Computed values

CdHgSe2 (space group P3m1), (11-20) surface, 8.8 Å film by DFT-HSE06 => theoretical band gap 1.82 eV
SnSi2Ge3 (11-20) (space group P3m1), 6.1 Å film, hydrogen-capped by DFT-PBEsol => ionization potential 4.67 eV